Computed values

Crystal & Case & Functional & Remark & Log10 of the uptake rate on bare Ge over that on SiO2 (400 °C) \\
\hline
bare (100)-oriented Ge substrate with p(2×2)-ordered buckled dimers vs. an a-SiO$_2$ substrate with 4.1 surface OH groups/nm² & initial uptake of PCl3 with no inhibitor, p$_{precursor}$ = 10 Pa & transition-state theory on HSE06-D3(BJ)//r2SCAN+rVV10 (no better than guessing on published processes) & r2SCAN+rVV10 missed its lab check on sticking probabilities; first steps on ideal surfaces, not a film's selectivity; one patch of a glass that a learned potential made; the slab has a lower form; this approach missed its lab check on selectivity; uptake on bare Ge may be too low & 10.9 \\